Relaxed structures from a DFT study of the Zn vacancy at the perfect basal screw dislocation in ZnO (P63mc)

They can include metastable forms and reference structures, such as a clean host or a free molecule. Learned potentials proposed many of the starting structures, and made any amorphous part.

The defect in the dipole's cell (O288Zn287, charge -2), relaxed in r2SCAN:
575
Lattice="16.8602 -15.5683 1.6174 16.7856 15.5684 -1.618 0 0 12.941" pbc="T T T"
O 23.546 7.51 -0.741
Zn 10.472 8.073 -0.645
O 12.339 7.458 -0.463
Zn 21.704 8.098 -0.488
O 21.7 10.088 -0.474
Zn 12.335 10.687 -0.479
O 21.7 4.906 -0.391
Zn 12.351 5.486 -0.391
O 17.942 7.498 -0.385
Zn 16.076 8.108 -0.379
O 16.077 10.084 -0.387
Zn 17.948 10.701 -0.383
O 16.088 4.891 -0.296
Zn 17.959 5.52 -0.291
O 17.943 12.678 -0.308
Zn 16.07 13.301 -0.303
O 12.332 2.264 -0.177
Zn 21.795 2.928 -0.183
O 17.944 2.306 -0.116
Zn 16.089 2.918 -0.115
O 16.16 -0.292 0.144
O 26.468 2.198 0.146
Zn 12.391 0.301 0.2
Zn 18.037 0.343 0.154
O 3.929 2.269 0.206
Zn 30.084 2.911 0.166
O 18.026 -2.88 0.324
Zn 16.16 -2.263 0.305
O 21.838 -0.255 0.255
O 12.404 -2.904 0.379
Zn 21.795 -2.205 0.44
O 10.545 -0.323 0.413
Zn 23.731 0.59 0.463
Zn 7.709 2.835 0.461
Zn 26.367 5.46 0.537
Zn 10.537 -2.295 0.579
O 7.711 4.813 0.594
O 10.549 -5.485 0.651
Zn 23.623 -4.871 0.678
O 23.623 -2.914 0.66
Zn 24.516 7.954 0.925
O 27.339 -5.525 0.953
Zn 6.799 -4.91 0.968
O 6.785 -2.91 1.005
O 24.54 5.186 0.97
Zn 9.544 5.45 1.011
O 9.54 7.426 0.974
Zn 27.33 -2.27 1.053
O 20.749 7.494 1.128
O 13.276 10.064 1.14
Zn 20.762 10.689 1.147
O 29.199 -2.917 1.233
Zn 4.925 -2.302 1.218
O 27.346 -0.331 1.237
O 13.29 4.866 1.226
Zn 20.779 5.507 1.231
O 15.141 7.48 1.239
Zn 13.273 8.093 1.154
Zn 18.891 8.105 1.234
O 18.886 10.087 1.234
Zn 15.136 10.705 1.231
Zn 6.781 0.32 1.288
O 9.483 2.221 1.259
O 18.893 4.908 1.325
Zn 15.154 5.505 1.322
O 15.134 12.677 1.313
Zn 18.888 13.291 1.31
O 4.935 -0.32 1.427
Zn 29.156 0.358 1.415
O 20.749 2.312 1.409
Zn 13.281 2.898 1.442
O 32.946 -0.296 1.479
Zn 1.166 0.32 1.487
O 15.144 2.289 1.502
Zn 18.908 2.93 1.493
O 15.187 -13.272 1.729
Zn 18.93 -12.661 1.744
O 13.347 -0.31 1.82
O 18.975 -0.281 1.772
Zn 15.212 0.32 1.758
Zn 20.87 0.368 1.843
O 29.109 2.308 1.762
Zn 4.876 2.894 1.825
Zn 27.11 2.887 1.817
O 18.953 -10.688 1.911
Zn 15.212 -10.061 1.904
O 15.217 -2.893 1.923
Zn 18.977 -2.248 1.937
O 13.356 -10.68 1.982
Zn 20.818 -10.072 2.003
O 15.22 -8.082 1.99
Zn 18.956 -7.466 2.007
O 18.958 -5.495 2.01
Zn 15.219 -4.869 2.003
O 20.824 -2.913 2.028
Zn 13.346 -2.282 1.994
Zn 9.552 0.303 2.019
O 20.82 -8.101 2.114
Zn 13.342 -7.476 2.072
O 13.356 -5.495 2.089
Zn 20.831 -4.875 2.096
O 24.594 -0.286 2.077
O 6.706 2.223 2.053
O 9.632 -8.073 2.225
O 9.576 -2.921 2.195
O 27.321 4.844 2.174
Zn 6.762 5.455 2.215
Zn 24.548 -7.502 2.31
O 24.551 -5.531 2.298
Zn 9.576 -4.919 2.274
Zn 24.557 -2.234 2.262
O 7.736 -5.558 2.571
Zn 26.4 -4.879 2.573
Zn 7.744 -2.289 2.628
O 10.5 4.832 2.629
Zn 23.582 5.423 2.581
O 23.542 7.477 2.572
Zn 10.474 8.074 2.59
O 26.388 -2.918 2.669
O 3.969 -2.896 2.833
Zn 30.12 -2.257 2.847
Zn 26.329 0.372 2.833
Zn 12.352 5.485 2.844
O 12.339 7.458 2.772
Zn 21.704 8.087 2.752
O 16.078 10.084 2.847
O 21.703 10.08 2.763
Zn 12.333 10.698 2.755
O 7.794 -0.308 2.862
Zn 10.479 2.871 2.877
O 16.089 4.889 2.939
O 21.692 4.896 2.86
Zn 17.961 5.517 2.941
O 17.943 7.495 2.851
Zn 16.078 8.108 2.856
Zn 17.948 10.701 2.853
O 17.944 12.679 2.926
Zn 16.072 13.302 2.929
O 30.135 -0.293 3.022
O 23.343 2.081 3.033
O 2.117 -0.303 3.1
Zn 3.985 0.312 3.053
Zn 31.99 0.332 3.095
O 12.334 2.264 3.058
O 17.951 2.303 3.115
Zn 16.091 2.915 3.117
Zn 21.661 2.917 3.073
Zn 16.119 -12.654 3.346
O 17.99 -13.281 3.36
O 16.153 -0.295 3.378
Zn 12.392 0.301 3.434
Zn 18.031 0.337 3.382
O 3.93 2.267 3.439
Zn 30.058 2.917 3.357
O 16.152 -10.681 3.522
Zn 18.015 -10.062 3.529
Zn 16.159 -2.267 3.538
O 21.691 -0.371 3.487
O 21.755 -10.702 3.621
Zn 12.371 -10.091 3.592
O 18.02 -8.089 3.626
Zn 16.152 -7.463 3.609
O 16.16 -5.487 3.621
Zn 18.029 -4.86 3.626
O 12.404 -2.907 3.613
O 18.026 -2.888 3.555
O 10.546 -0.324 3.644
O 26.306 2.266 3.557
O 12.406 -8.101 3.684
Zn 21.762 -7.478 3.729
O 21.759 -5.505 3.727
Zn 12.403 -4.886 3.702
Zn 21.741 -2.312 3.668
Zn 23.553 0.293 3.691
Zn 7.711 2.838 3.695
Zn 10.537 -2.296 3.802
O 7.712 4.814 3.828
Zn 26.349 5.457 3.771
O 23.613 -8.138 3.931
Zn 10.53 -7.489 3.857
O 10.546 -5.498 3.901
Zn 23.624 -4.869 3.912
O 23.613 -2.901 3.892
O 27.341 -5.524 4.188
Zn 6.798 -4.914 4.175
O 6.786 -2.914 4.236
O 24.526 4.845 4.241
Zn 9.545 5.455 4.246
O 9.539 7.431 4.209
Zn 24.512 8.069 4.156
Zn 27.327 -2.248 4.278
Zn 24.498 2.861 4.312
O 27.338 -0.293 4.448
O 20.746 7.493 4.374
Zn 13.273 8.097 4.388
O 13.275 10.07 4.372
Zn 20.765 10.686 4.381
O 29.193 -2.902 4.465
Zn 4.927 -2.302 4.452
Zn 6.783 0.322 4.52
O 9.484 2.22 4.493
O 13.292 4.866 4.461
Zn 20.767 5.511 4.474
O 15.141 7.482 4.474
Zn 18.887 8.106 4.471
O 18.889 10.087 4.47
Zn 15.138 10.704 4.466
O 15.137 12.677 4.547
Zn 18.891 13.29 4.544
Zn 29.177 0.335 4.643
O 18.885 4.908 4.564
Zn 15.155 5.507 4.556
O 4.938 -0.321 4.66
O 32.947 -0.294 4.707
Zn 1.169 0.321 4.719
O 15.149 2.289 4.738
O 20.69 2.29 4.716
Zn 13.284 2.898 4.676
Zn 18.863 2.933 4.753
O 15.166 -13.268 4.957
Zn 18.933 -12.659 4.975
O 18.93 -0.297 5.019
Zn 15.212 0.32 4.994
O 29.16 2.293 5.004
O 18.955 -10.686 5.145
Zn 15.199 -10.062 5.134
O 13.346 -0.309 5.055
Zn 20.807 0.348 5.081
Zn 4.878 2.898 5.056
Zn 27.289 2.913 5.144
O 13.342 -10.681 5.214
Zn 20.819 -10.067 5.238
O 15.217 -8.084 5.227
Zn 18.954 -7.465 5.243
O 18.954 -5.493 5.248
Zn 15.218 -4.869 5.236
O 15.216 -2.893 5.158
Zn 13.345 -2.282 5.227
Zn 18.957 -2.261 5.18
Zn 13.341 -7.476 5.294
O 13.354 -5.495 5.322
O 20.81 -2.913 5.307
O 24.594 -0.313 5.332
Zn 9.554 0.303 5.252
O 6.707 2.226 5.286
O 20.819 -8.095 5.35
Zn 20.826 -4.88 5.351
O 9.579 -2.899 5.43
O 27.329 4.88 5.409
Zn 6.764 5.457 5.449
O 9.587 -8.114 5.474
Zn 24.548 -7.49 5.547
O 24.55 -5.517 5.537
Zn 9.588 -4.884 5.507
Zn 24.557 -2.265 5.514
O 7.739 -5.502 5.812
Zn 26.405 -4.875 5.807
Zn 23.581 5.464 5.848
O 23.568 7.459 5.781
Zn 10.472 8.078 5.826
O 26.4 -2.911 5.897
Zn 7.741 -2.282 5.857
O 10.499 4.834 5.863
O 12.338 7.461 6.005
Zn 21.715 8.087 5.985
O 21.711 10.076 5.997
Zn 12.334 10.696 5.992
O 3.972 -2.898 6.068
Zn 30.124 -2.264 6.084
O 7.795 -0.303 6.095
Zn 26.352 0.361 6.071
O 23.536 2.256 6.1
Zn 10.479 2.873 6.111
O 21.707 4.896 6.09
Zn 12.351 5.488 6.077
O 17.943 7.496 6.089
Zn 16.077 8.108 6.092
O 16.079 10.084 6.082
Zn 17.95 10.701 6.088
O 16.087 4.891 6.175
Zn 17.958 5.519 6.184
O 17.948 12.678 6.161
Zn 16.076 13.299 6.165
O 2.121 -0.304 6.331
O 30.143 -0.297 6.255
Zn 3.988 0.317 6.284
Zn 32 0.327 6.329
O 12.335 2.267 6.292
Zn 21.716 2.909 6.285
O 17.936 2.303 6.379
Zn 16.08 2.918 6.363
O 17.99 -13.28 6.589
Zn 16.119 -12.652 6.563
O 16.142 -0.296 6.62
Zn 18.015 0.339 6.637
Zn 30.114 2.925 6.6
O 16.151 -10.679 6.749
O 21.752 -0.291 6.712
Zn 12.395 0.305 6.67
O 3.933 2.269 6.669
Zn 12.392 -10.063 6.825
Zn 18.014 -10.059 6.761
Zn 16.152 -7.459 6.84
O 12.404 -2.906 6.848
O 18.018 -2.886 6.805
Zn 16.151 -2.266 6.777
O 26.333 2.273 6.789
O 21.757 -10.699 6.853
O 12.403 -8.082 6.916
O 18.021 -8.085 6.864
O 16.158 -5.484 6.857
Zn 12.404 -4.885 6.934
Zn 18.027 -4.858 6.866
Zn 21.761 -2.254 6.909
O 10.548 -0.315 6.881
Zn 23.6 0.389 6.9
Zn 7.709 2.84 6.93
Zn 21.763 -7.476 6.969
O 21.763 -5.504 6.971
Zn 10.54 -2.284 7.04
Zn 26.376 5.487 7.028
Zn 10.527 -7.485 7.083
O 10.543 -5.498 7.128
O 23.613 -2.891 7.144
O 7.711 4.816 7.062
O 23.615 -8.135 7.165
Zn 23.623 -4.858 7.158
O 27.339 -5.518 7.425
Zn 6.791 -4.877 7.421
O 9.539 7.43 7.444
Zn 24.518 8.081 7.39
O 6.783 -2.889 7.473
Zn 27.331 -2.252 7.518
O 24.55 4.879 7.474
Zn 9.544 5.454 7.481
Zn 24.559 2.894 7.643
O 20.757 7.493 7.602
Zn 13.271 8.096 7.623
O 13.278 10.068 7.606
Zn 20.766 10.687 7.615
O 29.196 -2.904 7.701
Zn 4.92 -2.291 7.688
O 27.347 -0.294 7.675
O 9.483 2.225 7.728
O 13.288 4.869 7.696
Zn 20.774 5.509 7.708
O 15.139 7.483 7.708
Zn 18.896 8.105 7.705
O 18.891 10.087 7.704
Zn 15.139 10.703 7.701
Zn 6.782 0.325 7.755
O 18.896 4.904 7.797
Zn 15.151 5.508 7.792
O 15.144 12.675 7.781
Zn 18.889 13.29 7.782
O 4.934 -0.312 7.897
O 32.958 -0.298 7.939
Zn 29.188 0.331 7.881
O 20.759 2.309 7.925
Zn 13.277 2.901 7.915
Zn 1.178 0.319 7.953
O 15.138 2.289 7.979
Zn 18.91 2.926 7.983
O 15.199 -13.272 8.189
Zn 18.937 -12.657 8.202
Zn 15.21 0.322 8.239
O 29.193 2.294 8.225
O 13.344 -0.308 8.294
O 18.963 -0.282 8.252
Zn 20.839 0.366 8.335
Zn 4.874 2.896 8.292
O 13.353 -10.673 8.442
O 18.956 -10.685 8.376
Zn 15.214 -10.053 8.366
O 15.215 -2.888 8.4
Zn 18.966 -2.25 8.417
Zn 27.334 2.923 8.384
Zn 20.821 -10.066 8.471
O 15.219 -8.077 8.461
Zn 13.347 -7.463 8.526
Zn 18.961 -7.455 8.477
O 18.964 -5.482 8.484
Zn 15.221 -4.863 8.473
O 20.826 -2.881 8.539
Zn 13.344 -2.281 8.464
Zn 9.554 0.31 8.489
O 6.704 2.228 8.52
O 20.82 -8.096 8.586
O 13.356 -5.485 8.555
Zn 20.834 -4.851 8.587
O 24.581 -0.253 8.568
O 27.353 4.891 8.643
O 9.593 -8.092 8.708
Zn 9.59 -4.879 8.739
O 9.579 -2.895 8.662
Zn 6.761 5.455 8.684
Zn 24.547 -7.492 8.783
O 24.552 -5.521 8.772
Zn 24.55 -2.207 8.761
O 7.737 -5.495 9.04
Zn 26.399 -4.865 9.042
O 23.57 7.473 9.001
O 26.388 -2.9 9.127
Zn 7.744 -2.271 9.096
O 10.498 4.834 9.099
Zn 23.588 5.479 9.092
Zn 10.472 8.079 9.059
O 12.337 7.461 9.241
Zn 21.715 8.088 9.224
O 21.711 10.078 9.231
Zn 12.336 10.692 9.227
O 3.971 -2.898 9.302
Zn 30.13 -2.266 9.321
O 7.795 -0.294 9.332
Zn 26.355 0.363 9.31
O 23.568 2.307 9.274
Zn 10.476 2.874 9.349
O 21.714 4.911 9.325
Zn 12.35 5.488 9.314
O 17.942 7.496 9.317
Zn 16.077 8.108 9.326
O 16.078 10.084 9.318
Zn 17.949 10.702 9.322
O 16.087 4.89 9.407
Zn 17.957 5.519 9.41
O 17.945 12.679 9.397
Zn 16.072 13.3 9.404
O 30.163 -0.301 9.482
Zn 3.984 0.32 9.523
O 12.331 2.267 9.53
Zn 21.743 2.924 9.545
O 2.118 -0.304 9.572
Zn 32.016 0.328 9.561
O 17.948 2.305 9.595
Zn 16.091 2.916 9.592
O 18.011 -13.283 9.821
Zn 16.148 -12.647 9.796
Zn 30.155 2.935 9.822
O 16.161 -0.29 9.855
Zn 12.392 0.306 9.907
Zn 18.04 0.344 9.876
O 3.93 2.272 9.909
O 16.161 -10.674 9.98
Zn 18.025 -10.053 9.994
O 18.028 -2.877 10.041
Zn 16.16 -2.261 10.014
O 21.784 -0.263 9.954
O 26.351 2.282 9.981
O 21.755 -10.702 10.088
Zn 12.415 -10.048 10.062
O 12.412 -8.07 10.147
O 18.027 -8.08 10.096
Zn 16.16 -7.453 10.074
O 16.165 -5.478 10.091
Zn 18.035 -4.849 10.103
O 12.403 -2.901 10.084
O 10.546 -0.314 10.117
Zn 21.762 -7.47 10.203
O 21.763 -5.499 10.202
Zn 12.408 -4.878 10.171
Zn 21.776 -2.224 10.151
Zn 23.621 0.464 10.209
Zn 7.707 2.837 10.165
Zn 10.539 -7.471 10.321
Zn 10.539 -2.283 10.277
O 7.711 4.814 10.297
Zn 26.389 5.497 10.267
O 23.612 -8.138 10.399
O 10.546 -5.486 10.359
Zn 23.625 -4.853 10.389
O 23.618 -2.891 10.372
Zn 24.525 8.094 10.618
O 27.341 -5.518 10.654
Zn 6.79 -4.872 10.657
O 6.782 -2.885 10.706
O 24.564 4.884 10.694
Zn 9.543 5.453 10.716
O 9.54 7.428 10.678
Zn 27.336 -2.262 10.75
O 20.745 7.496 10.83
O 13.277 10.063 10.842
Zn 20.764 10.69 10.848
O 29.205 -2.91 10.936
Zn 4.918 -2.289 10.923
O 27.386 -0.311 10.878
Zn 24.61 2.905 10.916
O 13.29 4.868 10.931
Zn 20.765 5.512 10.94
O 15.141 7.48 10.943
Zn 13.273 8.092 10.859
Zn 18.887 8.106 10.938
O 18.888 10.088 10.938
Zn 15.137 10.704 10.937
Zn 6.781 0.323 10.994
O 9.48 2.222 10.965
O 18.885 4.913 11.028
Zn 15.155 5.505 11.027
O 15.136 12.677 11.019
Zn 18.888 13.29 11.018
O 4.933 -0.311 11.133
Zn 29.21 0.337 11.108
O 20.733 2.326 11.136
Zn 13.281 2.9 11.148
O 32.948 -0.296 11.187
Zn 1.169 0.319 11.194
O 15.144 2.29 11.208
Zn 18.901 2.936 11.212
O 15.231 -13.273 11.416
Zn 18.931 -12.659 11.447
O 29.254 2.294 11.43
O 13.347 -0.307 11.527
O 18.994 -0.273 11.488
Zn 15.213 0.323 11.469
Zn 4.873 2.894 11.53
O 18.953 -10.687 11.614
Zn 15.233 -10.049 11.603
O 15.216 -2.887 11.631
Zn 20.883 0.398 11.591
Zn 27.39 2.919 11.579
O 13.373 -10.664 11.671
Zn 20.818 -10.071 11.706
O 15.229 -8.073 11.693
Zn 18.961 -7.454 11.714
O 18.969 -5.481 11.719
Zn 15.225 -4.862 11.708
Zn 13.344 -2.28 11.7
Zn 18.982 -2.239 11.653
Zn 9.552 0.303 11.727
O 20.819 -8.102 11.816
Zn 13.357 -7.46 11.763
O 13.36 -5.482 11.79
Zn 20.839 -4.843 11.82
O 20.838 -2.875 11.771
O 24.648 -0.298 11.785
O 6.704 2.227 11.758
O 9.598 -8.082 11.934
O 9.579 -2.891 11.897
O 27.374 4.896 11.865
Zn 6.762 5.45 11.919
Zn 24.548 -7.497 12.015
O 24.555 -5.527 12.001
Zn 9.596 -4.875 11.976
Zn 24.56 -2.221 11.996
O 7.742 -5.482 12.268
Zn 26.403 -4.875 12.277
Zn 7.74 -2.284 12.338
O 23.458 2.141 12.265
O 10.499 4.832 12.334
Zn 23.577 5.483 12.307
O 26.405 -2.915 12.365
O 3.969 -2.895 12.536
Zn 26.407 0.347 12.521
Zn 30.119 -2.262 12.562
O 7.792 -0.302 12.569
Zn 10.477 2.871 12.582
O 30.136 -0.298 12.741
O 2.116 -0.303 12.809
Zn 3.983 0.316 12.761
Zn 31.991 0.328 12.806
O 17.998 -13.282 13.066
Zn 16.127 -12.654 13.056
O 16.156 -10.679 13.226
Zn 18.02 -10.059 13.233
O 21.754 -10.702 13.325
Zn 12.431 -10.051 13.298
O 18.023 -8.086 13.329
Zn 16.155 -7.457 13.317
O 16.163 -5.481 13.327
Zn 18.032 -4.851 13.334
O 12.425 -8.071 13.378
Zn 21.762 -7.486 13.433
O 21.765 -5.518 13.427
Zn 12.411 -4.883 13.41
O 23.615 -8.143 13.634
Zn 10.547 -7.475 13.556
